First-principles data

## VPd intermetallic (P4/nmm)
r2SCAN results
lattice constant a: 3.054 Å
lattice parameter c: 6.084 Å
ρ_calc: 9.210 g/cm³
mean distance to the closest neighbouring atom: 2.570 Å
average distance from V to its 14 nearest neighbors: 2.789 Å